Computed values

crystal	symmetry	method	vibrational free energy (50 K) [meV/atom]	vibrational free energy (100 K) [meV/atom]	vibrational free energy (200 K) [meV/atom]	vibrational free energy (298 K) [meV/atom]	vibrational free energy (600 K) [meV/atom]	vibrational free energy (1000 K) [meV/atom]
MgHg2CdTe4	I-42m	r²SCAN+rVV10	17	8	-26	-70	-252	-553
CdIn2SiAs4	I-42m	r²SCAN+rVV10	31	26	5	-28	-168	-414
MgHgSe2	P3m1	r²SCAN+rVV10	25	17	-10	-49	-209	-482
Ta12O29	C2/m	DFT-r2SCAN	68	66	57	40	-48	-219
TbN	Fm-3m	DFT-r2SCAN	49	47	34	12	-94	-292
ZrNbP	Pnma	DFT-r2SCAN	43	41	29	8	-100	-301
Cs2Rb2ZnAs2	R-3m	r²SCAN+rVV10	13	2	-35	-85	-280	-599
Ba2YBiO6	R-3	DFT-r2SCAN	49	46	31	7	-105	-311
Ba3Co10O17	R-3m	r²SCAN+U	65	63	55	38	-47	-216
Ba3In2As4	C2/m	r²SCAN+rVV10	19	12	-17	-57	-225	-508
BaV10O15	Cmce	r²SCAN+U	69	69	62	48	-29	-186
Ba2Cu3O5	Immm	DFT-r2SCAN	45	42	28	5	-107	-313
Ba2Cu2ThSe5	C2/m	r²SCAN+rVV10	21	15	-11	-49	-209	-482
Al7C3N3	P63mc	DFT-r2SCAN	91	91	87	78	19	-112
YZnF5	C2/c	DFT-r2SCAN	46	43	29	6	-105	-310
Ag2TeS3	Cc	DFT-r2SCAN	26	19	-8	-45	-203	-473